Simulation summary

La6Al11NbO28 (C2)
functional: HSE06
calculated band gap: 5.14 eV

Mg8V5O16 (P-1)
functional: r2SCAN+U
volume: 10.2 Å³/atom

Y3Cu2Ga3 (Cmcm)
functional: r2SCAN
energy of formation: -0.61 eV/atom

Al4SiO8 (P-1)
functional: r2SCAN
calculated band gap: 5.35 eV
experiment: Al4SiO8 (mullite, Pbam): band gap 7.7 eV (single crystal, 2:1-mullite)

Y4PtAl (F-43m)
functional: r2SCAN
shear modulus: 28 GPa
Young's modulus: 74 GPa

ZrSnF6 (P2/c)
functional: PBE0
calculated least direct gap: 5.70 eV
calculated band gap with spin-orbit coupling: 5.67 eV
density: 4.46 g/cm³
energy above competing phases: -5 meV/atom
experiment: ZrSnF6 (phase not stated): density 4.21 g/cm³ (298 K)

Bi3Se2S2 (C2/m), (40-1) face
functional: r2SCAN+rVV10
surface energy: 0.26 J/m2

Sr4CdO5 (I4/m)
functional: r2SCAN
net moment: 0.00 μB/atom

aluminium (Fm-3m), (110) face
functional: r2SCAN
surface energy: 1.14 J/m2
experiment: Al (Fm-3m): mean surface energy 0.98 J/m² (solid-vapor surface)

epsilon-trinickel nitride
functional: r2SCAN
bulk modulus: 222 GPa

Mg2Zn3Al (R-3m)
functional: r2SCAN, from the Fermi surface
mean plasma frequency: 6.74 eV

Ti7Ni6 (R-3m), (10-11) surface
functional: r2SCAN
surface energy: 2.31 J/m2